PW91 predicts that TiSiO4 in F-43m, No. 216 (remark: doubtful) has a hole mass (harmonic mean over directions) of 1.678 m_e. PBE+D3(BJ) predicts that zinc-blende AlAs (-1.2% uniaxial strain along [001]) has a hole mass (harmonic mean over directions) of 0.283 m_e, an energy relative to the unstrained cell of 0.753 meV/atom and a uniaxial stress, positive in tension of -0.864 GPa. Experiment gives TiO2 (anatase, I41/amd) a hole mass of 0.8 m_e (298 K). GFN1-xTB (tight binding) gives TiO2(B) (remark: doubtful) a hole mass (harmonic mean over directions) of 3.043 m_e. rev-vdW-DF2 predicts that CdGeO2 in Pnma has a hole mass (harmonic mean over directions) of 1.158 m_e. r2SCAN+rVV10 gives La2Si2O7 in Fd-3m a hole mass (harmonic mean over directions) of 0.813 m_e. WC predicts that K3SI in R3 has a hole mass (harmonic mean over directions) of 1.697 m_e. DFT (PBEsol) predicts that WZn3N4 in Pmc21, No. 26 has a hole mass (harmonic mean over directions) of 1.389 m_e and an energy relative to the Pmn21 order of 151.9 meV/atom. AM05+U gives β-Zn2V2O7 in C2/m (remark: doubtful) a hole mass (harmonic mean over directions) of 1.407 m_e. DFT (PBEsol) predicts that LuYO3 in P3m1, No. 156 has a hole mass (harmonic mean over directions) of 0.870 m_e. DFT (PBEsol) predicts that AlBiGa2O6 in Cm, No. 8 (remark: doubtful) has a hole mass (harmonic mean over directions) of 1.630 m_e. DFT-LDA gives BiLiO3 in R3c, No. 161 (remark: doubtful) a hole mass (harmonic mean over directions) of 2.005 m_e. DFT-LDA predicts that AlBN2 in Pmm2, No. 25 (at 2 GPa) (remark: doubtful) has a hole mass (harmonic mean over directions) of 2.482 m_e. DFT (PBE) gives TiZrHf2O8 in I-42m, No. 121 (+1.6% uniaxial strain along [100]) a hole mass (harmonic mean over directions) of 1.721 m_e, an energy relative to the unstrained cell of 1.568 meV/atom and a uniaxial stress, positive in tension of 3.270 GPa. DFT (PBEsol) predicts that SrSi6N8 in Imm2 (remark: doubtful) has a hole mass (harmonic mean over directions) of 1.532 m_e. TPSS predicts that cubic TiBaO3 (-2.4% uniaxial strain along [110]) (remark: doubtful) has a hole mass (harmonic mean over directions) of 1.165 m_e. DFT (PBE) predicts that SbFeO3 in R3c, No. 161 (remark: doubtful) has a hole mass (harmonic mean over directions) of 1.944 m_e.